Simulation summary

crystal, space group, case, functional, remark, result
TaNbIr, Cmm2, (001) surface, r²SCAN, -, r2SCAN molecular adsorption energy of CH4 -0.27 eV
cubic ruthenium monophosphide, P2_13, -, r²SCAN, -, calculated Eg 0.00 eV
orthorhombic MoSi2O7, Cccm, -, r2SCAN+U, -, magnetization M 0.00 μB/atom
GdCu18In9Ga8O36, P3m1, -, r²SCAN, the magnetic order is undecided, max. atomic moment 6.81 Bohr magnetons; saturation magnetic polarisation Js 0.09 T; min(E_non-FM) − EFM 0.0 meV per magnetic atom
tetragonal Al2MgSiP4, I-42m, -, r²SCAN, -, calculated minimum direct band gap 1.81 eV
cubic Mn7O8, Fm-3m, (100)-oriented surface, r²SCAN, may be polar, γ_surf 0.77 J m⁻²
triclinic Mo2RuIn17SbO36, P1, -, r²SCAN, -, modulus of rigidity 60 GPa; Young's modulus E 160 GPa
monoclinic CdBiO2Cl, P2_1/m, -, r2SCAN+D4, -, formation energy -1.43 eV atom⁻¹
orthorhombic Ti16Li7N24, Cmmm, (011)-oriented surface, r²SCAN, -, γ_surf 1.30 J m⁻²
tetragonal Y2Ba4O5, P4/mmm, -, r2SCAN+rVV10, the magnetic order is undecided, magnetization M 0.09 μB/atom
rhombohedral HfNiO3, R3c, -, GGA-PBEsol, -, modulus of rigidity 71 GPa; Young's modulus E 189 GPa
tetragonal SnRb5F4, I-4, -, HSE, -, calculated Eg 2.59 eV